* monoclinic LiNa3Cs2AsP (space group Pm): PET-OMat-S (machine-learned potential) Γ-point frequency of the computational cell's topmost phonon branch 287.1 cm-1, E_mix (ref. Cs2Na3LiAs2 and Cs2Na3LiP2, both Pm) 2.804 meV per atom
* zinc-blende ZnTe, -1% (001) biaxial strain: LDA strain energy Es 1.285 meV per atom, average in-plane stress (tensile positive) -0.765 GPa
* tetragonal PtRh2Zn (space group I4/mmm): PBEsol average electron speed at the Fermi level 1.952 10⁵ m/s, Hill shear modulus 95.83 GPa, VRH Young's modulus 254.2 GPa, elastic stiffness coefficient c11 328.3 GPa, elastic stiffness coefficient c12 193.9 GPa, elastic stiffness coefficient c13 205.0 GPa
* rhombohedral Sc2CF2 (space group R-3m): r2SCAN+D3(BJ) V/N 13.0 Å³ per atom
* orthorhombic Pd3Cs2Se4 (space group Fmmm): BEEF-vdW V/N 31.4 Å³ per atom
* tetragonal OsAgCsO4 (space group I-4): r2SCAN lowest zone-center optical phonon frequency (negative if imaginary) 51.72 cm-1
* monoclinic Mg3Ge2CN6 (space group C2/m): PET-OMAD-S (machine-learned potential) (remark: doubtful: the cell and its end members may not have kept one structure) E_mix (ref. MgCN2 and MgGeN2, both R-3m) 361.8 meV per atom
* Y2Rh3Al (space group R-3m): r2SCAN formation energy -0.96 eV atom⁻¹
* wurtzite SiC, applied [1-100]–[0001] shear of +3%: r2SCAN average nearest-neighbour interatomic distance 1.875 Å, minimum first-shell distance around C 1.873 Å, longest C–X distance (X = first-shell neighbor) 1.897 Å
* trigonal In2CuAgNi2 (space group P3m1), -2% (11-20) biaxial strain: HSEsol calculated Eg 0.00 eV
* trigonal CdGeTeO6 (space group P312): r2SCAN+D3(BJ) (remark: doubtful: it includes the strain energy of another functional's geometry) formation energy -1.53 eV atom⁻¹
* tetragonal CdCN2 (space group I-42d), +1.5% biaxial strain parallel to (100), zero out-of-plane strain: r2SCAN (remark: without LO-TO splitting) highest Γ-point phonon frequency 2055 cm-1
* tetragonal AuRaSeF (space group P4/nmm), -1.5% (110) biaxial strain: PBEsol (remark: without LO-TO splitting) highest Γ-point phonon frequency 246 cm-1
* monoclinic GaSc5N6 (space group P2/m): MACE-MPA-0 (machine-learned potential) formation energy -1.62 eV atom⁻¹
* beta-TiAl2O5, +2% uniaxial strain parallel to [001]: PBEsol V/N 10.3 Å³ per atom
* tetragonal NiNbTi2 (space group P4/mmm): HSE06 (remark: without LO-TO splitting) highest Γ-point phonon frequency 291 cm-1